DFT results

lithium scandium oxide (LiScO<sub>2</sub>) (space group P3m1, No. 156), constrained to the LiAlO<sub>2</sub> lattice by DFT-PBE → mean distance to the nearest neighbour 1.850 Å, mean distance from the Sc site to its 4 nearest neighbours 1.914 Å
Ni<sub>3</sub>Cu<sub>3</sub>In<sub>2</sub> (space group R-3m, No. 166) by DFT-PBE → energy of formation -0.01 eV per atom